Calculated properties

Ba3GaO [Pm-3m] by MACE-MPA-0 (machine-learned potential) → bulk modulus B_0 31 GPa
Fe2B3 [Cmcm] by DFT (PBEsol) → D(E) averaged from about 0.2 eV below to about 0.2 eV above E_F 0.666 states/eV per atom, spin polarization near the Fermi level -48.46 %, Hill-averaged shear modulus G_H 129.7 GPa, E_VRH 338.2 GPa, highest spin moment of any atom 1.117 Bohr magnetons, Poisson's ratio (Voigt–Reuss–Hill average) 0.304
BaNdV2O5 [P4/mmm] by DFT (r2SCAN) (remark: doubtful: the run may have ended in a false, metastable or unconverged electronic or spin state) → D(E) averaged from about 0.2 eV below to about 0.2 eV above E_F 0.677 states/eV per atom, spin polarization near the Fermi level 85.85 %, highest spin moment of any atom 2.895 Bohr magnetons
MgLu2SiO6 [R-3] by r²SCAN+rVV10 → CBM effective mass 0.43 m_e
MnZnSc4Se8 [F-43m] by B3LYP → theoretical energy band gap 1.57 eV
Rh3Au5 [I-4m2] by WC (remark: doubtful: it includes the strain energy of another functional's geometry) → enthalpy of formation 0.19 eV per atom
Sn5SSe3Te [I4mm], +2% uniaxial strain along [001], other dimensions held by HSE03 → theoretical energy band gap 0.21 eV
La4Y2C3Se3 [C2/m] by HISS → theoretical energy band gap 0.67 eV
Co3PdNi4 [C2/m] by BEEF-vdW → net magnetic moment μ 0.99 μ_B/atom
HfMnIrSn [F-43m] by DFT (LDA) → cell volume per atom 15.4 Å3/atom
BaSr2AlO4F [I4/mcm], -2.4% biaxial strain in the (110) plane by hybrid DFT (HSE06) → theoretical energy band gap 6.07 eV
MgBe3Ge4P8 [C2] by DFT (r2SCAN) → theoretical energy band gap 1.27 eV